DFT results

Calculations on Ba3Ca2Ge2N6 in C2/c with r2SCAN meta-GGA yield an energy separation ΔE to the next valence band of 0.07 eV.

Calculations on CsRb2Sb2Br9 in P-3m1 with r²SCAN+rVV10 yield an energy separation ΔE to the next valence band of 1.35 eV.